1. amorphous InGaZnO4 cooled from the melt at 3 K/ps, In atom (bonded to 6 O and 1 H; to 6 O without the defect; 2.11 Å from the defect) at an O vacancy with one H 2.2 Å away (charge -1; as H on metal; the missing O was bonded to 2 Ga and 1 Zn; the metals nearest to the vacant site are Ga at 1.6 Å, Ga at 1.6 Å, Zn at 2.1 Å, Ga at 3.2 Å and Zn at 3.4 Å): r²SCAN (remark: such values missed their lab check, which had only other elements; a learned potential made the glass; metals trap two of the electrons, and in HSE06 such forms are almost never as stable as charge +1) ¹¹⁵In NQCC (C_Q) 117 MHz, quadrupolar asymmetry 0.75
2. amorphous In-Ga-Zn oxide (In:Ga:Zn = 2:1:3), Zn atom (bonded to 4 O; 2.63 Å from the defect) at an O vacancy (charge 0; the missing O was bonded to 2 In and 1 Zn; nearest metals In at 2.0 Å, Zn at 2.3 Å, In at 2.6 Å, Zn at 2.6 Å and In at 3.0 Å): HSE06 on r2SCAN geometries (remark: such values missed their lab check; a learned potential made the glass; it may ionize in a larger cell) C_Q(⁶⁷Zn) 17.2 MHz
3. amorphous In-Ga-Zn oxide (In:Ga:Zn = 1:2:1), In atom (bonded to 6 O at 2.06 to 2.34 Å), defect-free, quenched sample 7: HSE06 on r2SCAN geometries (remark: such values missed their lab check, which had only other elements; a learned potential made the glass) ¹¹⁵In NQCC (C_Q) 230 MHz
4. Hf-substituted Ruddlesden-Popper Sr5Ti4O13 (1 Hf on Ti sites per 2 f.u.), stress-free, space group C2, the ideal Ruddlesden-Popper cell's axes a ≤ b, single domain at 0 K and fixed strain: LDA (remark: the same calculation in r2SCAN+rVV10 missed its lab check; a very soft mode makes the permittivity uncertain along one axis; functionals disagree on whether it's polar) ⟨εs⟩ 166, static k-value in the a direction 222, static dielectric tensor component εbb 229, c-axis static κ 47.1
5. CoFe in Pm-3m, in shear on (110) along [1-11], other stresses relaxed: PBEsol strain normal to the shear plane at 1.4% shear strain 0.0 %, strain normal to the shear plane at 3.5% shear strain 0.1 %, strain normal to the shear plane at 7% shear strain 0.3 %, strain normal to the shear plane at 10.5% shear strain 0.6 %, strain normal to the shear plane at 14% shear strain 1.1 %, strain normal to the shear plane at 16.2% shear strain 1.3 %
6. amorphous layers of HfO2 and SiO2 between TiN(001) contacts with 1.7 × 10¹⁴ cm⁻² of additional oxygen, O atom (bonded to 3 Hf at 1.98 to 2.45 Å; 2.7 Å from the defect's centre; 2.6 Å into the amorphous HfO2 from the electrode's outer plane) at a Ti vacancy (in the electrode's outer plane against the amorphous HfO2) in a stack: LAK ΔSCF on r2SCAN geometries (remark: atoms' shifts narrowly missed their lab check; one small model of the interface; the stack has a lower, rebuilt form; the oxide's binding energies are probably too high) O 1s core-electron binding energy (CEBE) from the Fermi level, with one-line calibration to experiment 530.47 eV
7. reaction AlH(Cp)* → AlH* + (Cp)* on Al-terminated Ni2Al3(10-11): rev-vdW-DF2 transition-state Al–C bond length for the bond being broken 2.31 Å, imaginary frequency of the transition state (magnitude, rigid slab) 122 cm⁻¹, net charge on the adsorbate at the saddle point (Bader partitioning) -2.09 e, ΔZPE‡ (forward) -0.05 eV
8. Ti2N in P42/mnm, interstitial B, under 1 bar each of B2H6 and H2, if no compound forms: RPBE on rescaled r2SCAN geometries (remark: not checked against measurements) base-10 logarithm of the solid solubility of boron at 100 °C in atoms per matrix atom -2.3
9. reaction Ti(N(CH3)2)3(Cp)* + H* → Ti(N(CH3)2)3* + CpH* on Si/Ti-terminated C54-TiSi2(131) (axes a < b < c): harmonic transition-state theory on r2SCAN+rVV10//rev-vdW-DF2 (remark: the same calculation in rev-vdW-DF2 missed its lab check on barriers; an adsorbate's ring lies on the surface, and has nearly left its metal; only an estimate, as no saddle converged) 200 °C forward rate constant per site at unit coverages, log10(k/s⁻¹) 8.3, 300 °C forward rate constant per site at unit coverages, log10(k/s⁻¹) 8.9, 400 °C forward rate constant per site at unit coverages, log10(k/s⁻¹) 9.4
10. regular Si atom (as a self-trapping site) near the interface of SiO2 on Si3N4, interface 2, depth 0.8 Å into a-SiO2, CN(N) = 1, CN(O) = 3: HISS (remark: one site in one model; one charge is only metastable; the same calculation in HSE06 missed its lab check) (0/-1) charge transition level above the VBM of amorphous Si3N4 5.31 eV
11. IrSi in Pnma, Br(i) center, Br on the Si site with the host atom pushed off it, p(Br2) = 1 bar, assuming no compound formation: r²SCAN (remark: not checked against measurements; the lowest interstitial has a host atom off its site, which may take a high barrier to reach; the small cell strains the interstitial, raising its energy) base-10 logarithm of the solid solubility of bromine at 100 °C in atoms per matrix atom -83.5, base-10 logarithm of the solid solubility of bromine at 400 °C in atoms per matrix atom -48.1, base-10 logarithm of the solid solubility of bromine at 800 °C in atoms per matrix atom -31.7
12. Cr(C2H4)(CO)4(g) dissociating to Cr(CO)4(g) and C2H4(g): B2GP-PLYP-D3(BJ)//ωB97X-D3(BJ) (remark: not checked against measurements) bond dissociation energy at 0 K 1.58 eV
13. low quartz (O2Si), Al(Si)–Zr(Si) pair, charge 0, spin 1/2, about C1 symmetry, nucleus: Zr with 4 O at 1.90 to 2.03 Å, part of the defect, 2.03 Å from the atom with the most spin: DD-PBE0 on HSE06 geometries (remark: HSE06, which gave the structure, may spread the hole too far; the isotropic part lacks core polarization) ⁹¹Zr anisotropic hyperfine coupling constant b (A∥ = a + 2b) -5.78 MHz
14. SiH2I2(ads) → SiH2I(ads) + I(ads) on NbSi2(10-12) (Si termination, Cl precoverage 9.1 nm⁻²), 1.53 nm² surface supercell: harmonic transition-state theory on RPBE//rev-vdW-DF2 (remark: the layer has a lower arrangement that the search missed; the surface itself rearranges; counts from the reactant's rearranged layer; the top may be too high, as its layer is in a higher form than the reactant's; the search may have missed a lower arrangement of the layer; may include a further rebuilding of the surface) log10 γ (reaction probability per gas-phase collision with the surface, no blocking by the layer, 300 °C) -43.2
15. hydroxylated β-Ga2O3(010) at a terminal OH coverage of 5.8 nm⁻² and a bridging OH coverage of 5.8 nm⁻², O atom (in HO2; bonded to H and O) of the adsorbed product of the step OH* + H2O2 → OOH* + H2O, adsorption density 0.73 nm⁻²: r2SCAN ΔSCF on r2SCAN+rVV10 geometries (remark: not checked against measurements; the product may have lower forms; less sure, as electrons probably drifted into a level that the hole pulls down) O 1s core-electron binding energy shift (ΔCEBE) from the O with bonded neighbours H and O in H2O2 vapour -2.13 eV, ΔE_final O 1s vs. O bonded to H and O in H2O2 vapour -2.19 eV
16. Si–Si bond cleavage in SiH2(OH)-SiH3 (a cluster model of silicon) via acid hydrolysis with aqueous H3O⁺, 3 additional explicit water molecules, 1 M etchant, direct pathway without adduct formation: PBE0-D3(BJ)/SMD//B3LYP-D4 (remark: this method missed its lab check; probably too high, as the hydronium must stay beside the bond) effective activation Gibbs energy at 25 °C (maximum rise above the lowest preceding minimum, reactants included) 150.7 kJ/mol, log10 of the reaction rate per bond in 1/s from the Eyring equation at 25 °C with 1 M etchant -13.6